DFT results

crystal & symmetry & theory & cell volume per atom [Å³ per atom] \\
\hline
Ga1 Mg6 N1 Tl1 & F$\bar{4}$3m, No. 216 & r2SCAN+D3(BJ) & 17.9 \\